Q: What does DFT-r2SCAN give for Na3Ca3AlP4 in P6_3mc?
A: The quadrupole coupling size (Ca) is 1.27 MHz, the highest NQR line (Ca) is 0.261 MHz, the field gradient Vzz (Al) is 0.89 ×10²¹ V/m², the field gradient's asymmetry (Al) is 0.00, the quadrupole coupling size (Al) is 3.16 MHz and the highest NQR line (Al) is 0.948 MHz.

Q: What does r2SCAN+rVV10 give for BaCe2CuSe5 in I4/mcm?
A: The quadrupole coupling size (Cu) is 6.94 MHz and the highest NQR line (Cu) is 3.47 MHz.

Task: estimate the DFT-r2SCAN result for La2RuAgC in P4/mmm.
Answer: quadrupole coupling size (Ru) 326 MHz, highest NQR line (Ru) 97.7 MHz, field gradient Vzz (C) -3.62 ×10²¹ V/m² and field gradient's asymmetry (C) 0.00

Task: estimate the r2SCAN+rVV10 result for MgGeTe2 in R-3m.
Answer: quadrupole coupling size (Ge) 4.46 MHz, highest NQR line (Ge) 0.743 MHz, field gradient Vzz (Te) 1.13 ×10²¹ V/m² and field gradient's asymmetry (Te) 0.00

Task: estimate the r2SCAN+rVV10 result for Cs3IBr in P2_1/m.
Answer: quadrupole coupling size (Br) 3.84 MHz and highest NQR line (Br) 2.18 MHz

Q: What does r2SCAN+rVV10 give for AgPH2Se2 in C2/m?
A: The quadrupole coupling size (H) is 0.111 MHz and the highest NQR line (H) is 0.084 MHz.

Task: estimate the r2SCAN+rVV10 result for TlCd2InCl8 in C2/m.
Answer: quadrupole coupling size (In) 62.4 MHz and highest NQR line (In) 10.4 MHz

Task: estimate the DFT-r2SCAN result for CsRb2Tl3F6 in C2/m.
Answer: quadrupole coupling size (Rb) 10.4 MHz and highest NQR line (Rb) 5.19 MHz

Task: estimate the DFT-r2SCAN result for Ba2Sr3Zn2 in Cmmm.
Answer: quadrupole coupling size (Zn) 2.14 MHz and highest NQR line (Zn) 0.635 MHz

Q: What does DFT-r2SCAN give for ScTaRh2Bi2 in Pmn2_1?
A: The quadrupole coupling size (Ta) is 198 MHz and the highest NQR line (Ta) is 38.8 MHz.

Q: What does DFT-r2SCAN give for MnPtGa in P-62m?
A: The quadrupole coupling size (Ga) is 29.2 MHz and the highest NQR line (Ga) is 14.7 MHz.

Q: What does DFT-r2SCAN give for V2Ni2Rh in C2/m?
A: The quadrupole coupling size (Ni) is 5.96 MHz, the highest NQR line (Ni) is 2.98 MHz, the field gradient Vzz (Rh) is -7.36 ×10²¹ V/m² and the field gradient's asymmetry (Rh) is 0.10.